formula  symmetry  system  expt.  functional  remark  result
delta-Al3Pd2  -  thallium-for-aluminum substitution (TlAl) (11-fold site), 1 of 27 replaced  -  PET-OMat-S (machine-learned potential)  -  ΔE_sub 1.65 eV
TiMnRhSn  F-43m  -  -  HISS  doubtful: a missing or small moment may come from starting with too little spin, or none  computed max. energy gap near EF 0.966 eV; computed energy separation between the highest filled and lowest empty states 0.966 eV
Ag2Cu3  P4/nmm  (101) surface, 11.3 Å film  -  HSE06  doubtful: it includes the strain energy of another functional's geometry  surface energy 1.09 J m⁻²
monoclinic Mn2FeCa4C5  #12  -  -  PET-OMat-S (machine-learned potential)  -  volume per atom 16.5 Å^3/atom
orthorhombic CuPSe  #62  -  -  HSE06  -  computed bandgap 0.00 eV
orthorhombic Co5MoCr2  #65  -  -  PET-OMat-S (machine-learned potential)  doubtful: the cell and its end members may not have kept one structure  mixing energy relative to Cr3Co5 and Mo3Co5 in the Cmmm structure 26.96 meV/atom
orthorhombic Hf2N (0 1 0)  #58  13.6-Å-thick slab  -  MVS  -  average DOS within approximately ±0.2 eV of the Fermi level 0.502 states/eV per atom
monoclinic Al4Pt4NiCoTi2  #8  -  -  GGA-PBEsol  -  volume per atom 13.9 Å^3/atom
tetragonal Co2NbMg  #123  -  -  LDA  doubtful: it includes the strain energy of another functional's geometry  E_form -0.09 eV/atom
hexagonal CoTi3Zr3Se2  #189  -  -  MACE-MPA-0 (machine-learned potential)  -  G_VRH 59.16 GPa; VRH Young's modulus 156.2 GPa; stiffness matrix element C11 193.5 GPa; stiffness matrix element C12 99.72 GPa; stiffness matrix element C13 122.5 GPa; stiffness matrix element C33 248.4 GPa
cubic MoBaO3  -  manganese-for-molybdenum substitution (MnMo), 1 of 8 replaced  -  AM05  doubtful: it includes the strain energy of another functional's geometry  ΔE_sub 1.10 eV
trigonal NiIr2Sc3  #164  cobalt-for-iridium substitution (CoIr) (site 2 of 3), 1 of 12 replaced  -  r²SCAN  -  average DOS within approximately ±0.4 eV of the Fermi level 0.483 states/eV per atom
tetragonal Au2Sr4N (1 0 0)  #139  7.6-Å-thick slab  -  HSE06  -  E_vac − EF 2.49 eV
tetragonal Ga5InPt2Zr8  #139  -  -  GGA-PBEsol  -  aggregate compressional wave velocity VP 4.625 km s⁻¹; speed of sound (shear waves, polycrystal) 2.403 km s⁻¹; Debye temperature from elastic constants 303.4 K
trigonal Ti2C  #164  -  -  GGA-PBEsol  -  average DOS within approximately ±0.2 eV of the Fermi level 0.759 states/eV per atom; mean magnitude of the group velocity on the Fermi surface 2.461 10⁵ m/s
Ba4Ag2Ga  R-3m  Pt substituting for Ag, 1 in 8  -  LDA  doubtful: it includes the strain energy of another functional's geometry  ΔE_sub -1.25 eV
tetragonal In8Au (1 0 0)  #139  19.6-Å-thick slab  -  r²SCAN  -  average DOS within approximately ±0.2 eV of the Fermi level 0.367 states/eV per atom
TiWSi4  C2/m  -  -  r²SCAN  -  a-axis length 13.87 Å; length of lattice vector b 3.489 Å; c lattice constant 7.060 Å; ρ 6.689 g/cm3; mean NN distance 2.477 Å; β (conventional cell) 90.25 degrees
WTiSiC3  P3m1  -  -  PET-OMat-S (machine-learned potential)  -  E_form 0.12 eV/atom
rhombohedral Ti3LiO6  #146  neutral missing titanium atom (VTi) (site 2 of 3), supercell size: 40 atoms  -  mBEEF  -  net magnetic moment of the simulation cell (spin only) 0.000 μ_B; highest spin magnetic moment among all atomic sites 0.000 μ_B
Y4As3Te  P63/mmc  I substituting for Te, 1 in 6  -  HSE06  -  average DOS within approximately ±0.4 eV of the Fermi level 0.249 states/eV per atom
RhMnSe4  P2/m  -  -  HSE06  -  highest spin magnetic moment among all atomic sites 3.714 μ_B
tetragonal Pd4Te (0 0 1)  #114  11.5-Å-thick slab  -  HSE06  doubtful: it includes the strain energy of another functional's geometry  surface energy 1.19 J m⁻²
Sb4Te3  R-3m  Ag substituting for Sb (3-fold site), 1 in 16  -  HSE06  doubtful: it includes the strain energy of another functional's geometry  ΔE_sub 1.24 eV
tetragonal Al3CuPd4 (1 1 0)  #123  4.3-Å-thick slab  -  r²SCAN  -  mean NN distance 2.541 Å; film thickness t from the outermost nuclear positions 2.207 Å; shortest interatomic distance 2.504 Å
ramsdellite-type TiO2  -  copper-for-titanium substitution (CuTi), 1 of 8 replaced  undoped TiO2 (phase not stated): band gap = 3.2 eV (pure)  HSE06  -  computed max. energy gap near EF 1.984 eV; computed energy separation between the highest filled and lowest empty states 1.984 eV; net magnetic moment of the simulation cell (spin only) 1 μ_B; highest spin magnetic moment among all atomic sites 0.663 μ_B
monoclinic La4AsPSe2  #5  -  -  AM05  doubtful: it includes the strain energy of another functional's geometry  mixing energy relative to La2AsSe and La2PSe in the C2/c structure 1.853 meV/atom
monoclinic As2SO2  #5  -  -  r2SCAN+D3(BJ)  -  volume per atom 19.1 Å^3/atom
Pb2Sn2HgS5  Cm  (010) surface, 8.3 Å film  -  LDA  -  electron affinity 3.51 eV
orthorhombic CoBaO3 (0 1 0)  #63  9.6-Å-thick slab  -  GGA-PBEsol  doubtful  E_vac − EF 3.32 eV
trigonal Ti6CO2  #162  -  -  r²SCAN  -  a-axis length 5.193 Å; c lattice constant 4.792 Å
tetragonal Ag5Pt3  #123  magnesium-for-silver substitution (MgAg) (site 2 of 3), 1 of 20 replaced  -  r²SCAN  -  a-axis length 2.820 Å; c lattice constant 16.50 Å; doped-site bond distance d_avg, averaged over the 12 nearest neighbours 2.860 Å; lattice volume change on a per-atom basis -0.085 %